First-principles data

O2 adsorption on chlorinated rutile-phase TiO2(110) (2.6 Cl_t and 2.6 Cl_br per nm²), molecular adsorbate, areal density 0.87 nm⁻² | HSE06-D3//r2SCAN+rVV10 (remark: not checked against measurements; depends on the slab's thickness) | adsorption energy, negative when adsorption is favourable -0.17 eV
TaCl5 adsorbed on the α-quartz SiO2 (0001) surface (9.7 geminal silanols nm⁻²), molecular adsorbate, areal density 0.70 nm⁻² | HSE06-D3//r2SCAN+rVV10 (remark: the same calculation in r2SCAN+rVV10 missed its lab check) | adsorption energy, negative when adsorption is favourable -1.04 eV
benzene adsorbed on bare α-Al2O3(0001), molecular adsorbate, areal density 0.73 nm⁻² | rev-vdW-DF2//r2SCAN+rVV10 | adsorption energy, negative when adsorption is favourable -0.87 eV
Ni(EtCp)2 adsorbed on Ni(111) | rev-vdW-DF2 (remark: this method missed its lab check) | surface binding energy of the adsorbate, Eb (negative if bound) -2.01 eV | formation energy referenced to solid Ni and gas-phase CH4 and H2 13.11 eV
HCHO/Mo(111) adsorption system | rev-vdW-DF2 (remark: this method missed its lab check) | surface binding energy of the adsorbate, Eb (negative if bound) -2.20 eV | reaction energy to form it from the gases CH4, H2O and H2 0.14 eV
GaN(0001) with NH2 on three of every four top Ga atoms and NH3 on the fourth, with adsorbed H2O, molecular adsorbate, areal density 0.95 nm⁻² | RPBE-D3//r2SCAN+rVV10 (remark: not checked against measurements; the slab has an unscreened polarization field) | adsorption energy, negative when adsorption is favourable -0.31 eV
Zr(NMe2)4 adsorbed on TiN(111), with a full layer of O in the places of the next N, molecular adsorbate, areal density 0.68 nm⁻² | rev-vdW-DF2 (remark: not checked against measurements; partly dissociated, with a bond stretched by over 18%; an idealized termination; at best metastable, as a reacted form is lower in r2SCAN+rVV10; a bond of the surface opens) | adsorption energy, negative when adsorption is favourable -2.08 eV
OH on Si(111) terminated by one CH3 group per surface Si atom, molecular adsorbate, areal density 0.87 nm⁻² | r2SCAN+rVV10 (remark: not checked against measurements; a bond of the surface opens) | adsorption energy, negative when adsorption is favourable -1.47 eV
W(NtBu)2(NMe2)2 adsorbed on bare Ru(0001), molecular adsorbate, areal density 0.63 nm⁻² | rev-vdW-DF2 (remark: the same calculation in r2SCAN+rVV10 missed its lab check; partly dissociated, with a bond stretched by over 18%; at best metastable, as a reacted form is lower in r2SCAN+rVV10) | adsorption energy, negative when adsorption is favourable -3.33 eV
SiCl4 on the clean (11-20) surface of 4H-polytype SiC, molecular adsorbate, areal density 0.93 nm⁻² | HSE06-D3//r2SCAN+rVV10 (remark: the same calculation in r2SCAN+rVV10 missed its lab check; at best metastable, as a reacted form is lower in r2SCAN+rVV10) | adsorption energy, negative when adsorption is favourable -0.90 eV
ZnEt2 adsorbed on hydroxylated monoclinic HfO2(001), with 7.6 bridging OH per nm², molecular adsorbate, areal density 0.95 nm⁻² | ωB97M-V//r2SCAN+rVV10 (remark: not checked against measurements) | adsorption energy, negative when adsorption is favourable -1.22 eV
Zr(NMe2)4 adsorbed on bare Rh(111), molecular adsorbate, areal density 1.01 nm⁻² | vdW-DF2 (remark: the same calculation in r2SCAN+rVV10 missed its lab check) | adsorption energy, negative when adsorption is favourable -2.15 eV
SiF4 on a Ge(100)-(2×1) slab whose dimer atoms each carry one Cl, molecular adsorbate, areal density 0.78 nm⁻² | ωB97M-V//r2SCAN+rVV10 (remark: not checked against measurements) | adsorption energy, negative when adsorption is favourable -0.23 eV
Co(MeCp)2 adsorbed on bare Cu(111), molecular adsorbate, areal density 1.14 nm⁻² | vdW-DF2 (remark: the same calculation in r2SCAN+rVV10 missed its lab check) | adsorption energy, negative when adsorption is favourable -0.94 eV
Al(N(CH3)2)2(iPr-amd) adsorbed on Al/Co-terminated CoAl(110), iPr-amd: N,N'-diisopropylacetamidinate | RPBE//rev-vdW-DF2 (remark: the same calculation in rev-vdW-DF2 missed its lab check) | surface binding energy of the adsorbate, Eb (negative if bound) 0.51 eV | reaction energy to form it from solid aluminum and gaseous CH4, NH3 and H2 12.23 eV
CF2 adsorbed at the bare (100) face of cubic TaN, distorted, molecular adsorbate, areal density 0.65 nm⁻² | rev-vdW-DF2 (remark: the same calculation in r2SCAN+rVV10 missed its lab check; the thin slab distorts; the surface is metastable, as it has a lower form; at best metastable, as a reacted form is lower in r2SCAN+rVV10) | adsorption energy, negative when adsorption is favourable -2.26 eV
(3-aminopropyl)triethoxysilane adsorbed on amorphous Si2N2O with 1.7 NH2, 3.4 OH and 3.4 NH per nm², coverage 0.85 per nm², intact | HSE06-D3//r2SCAN+rVV10 (remark: not checked against measurements; one small patch, and a learned potential made the glass; the surface is metastable, as it has a lower form) | adsorption energy, negative when adsorption is favourable -1.56 eV
HCl adsorbed on Co/Si-terminated CoSi(100) | rev-vdW-DF2 (remark: this method missed its lab check) | surface binding energy of the adsorbate, Eb (negative if bound) -0.47 eV
Al(C2H5)3 on C2H5-covered, Al-terminated RuAl(100) (C2H5 coverage 4.7 nm⁻²), 1.07 nm² of surface per periodic cell | optB88-vdW//rev-vdW-DF2 (remark: the same calculation in rev-vdW-DF2 missed its lab check on clean surfaces) | surface binding energy of the adsorbate, Eb (negative if bound) -0.93 eV
CH3C(CH2)NCCH2* on Si-terminated NiSi2(111) | r2SCAN+rVV10//rev-vdW-DF2 (remark: the same calculation in rev-vdW-DF2 missed its lab check) | surface binding energy of the adsorbate, Eb (negative if bound) -2.76 eV | reaction energy to form it from the gases CH4, NH3 and H2 5.61 eV
Sn(NMe2)4 adsorbed on bare rutile SnO2(110), molecular adsorbate, areal density 0.78 nm⁻² | ωB97M-V//r2SCAN+rVV10 (remark: not checked against measurements; depends on the slab's thickness) | adsorption energy, negative when adsorption is favourable -3.44 eV
CH4 adsorbed on Si-terminated C49-TiSi2(021) (axes a < c < b) | RPBE//rev-vdW-DF2 (remark: the same calculation in rev-vdW-DF2 missed its lab check) | surface binding energy of the adsorbate, Eb (negative if bound) 0.05 eV
SiH2(NEt2)2 adsorbed on amorphous Si3N4 with 4.3 NH2 and 4.3 NH per nm², molecular adsorbate, areal density 0.43 nm⁻² | RPBE-D3//r2SCAN+rVV10 (remark: not checked against measurements; one small patch, and a learned potential made the glass; the surface is metastable, as it has a lower form) | adsorption energy, negative when adsorption is favourable -0.93 eV
AlH3(N(CH3)3) adsorbed on Al-terminated Al3Ta(110) precovered with 3.6 N(CH3)2 per nm², 1.4 nm² of surface per periodic cell | optB88-vdW//rev-vdW-DF2 (remark: the same calculation in rev-vdW-DF2 missed its lab check on clean surfaces; an adsorbed state may be short-lived) | surface binding energy of the adsorbate, Eb (negative if bound) -0.68 eV